Simulation summary

Task: estimate the rev-vdW-DF2 result for the elementary step WOF4* → WF4* + O* on the Si termination of tetragonal WSi2(112) at 18.5 nm⁻² W precoverage (supercell area of 1.24 nm²) (remark: the barrier may be too high, as the path starts above the reactants' lowest state; the surface itself rearranges; the layer is metastable; further bonds break past the saddle).
Answer: breaking W-O bond distance at the TS 2.83 Å, modulus of the imaginary harmonic frequency of the transition structure on a rigid slab 74 cm^-1, net atomic Bader charges summed over the adsorbate in the transition state -2.22 e and ZPE correction to the forward barrier -0.02 eV